Calculated properties

triclinic CoF (P1, No. 1); r2SCAN+U; density: 4.82 g/cm³; energy above competing phases: 559 meV/atom
monoclinic PdSeS (P21/c, No. 14); r2SCAN+rVV10; density: 5.82 g/cm³; energy above competing phases: 22 meV/atom; cohesive energy: 3.72 eV/atom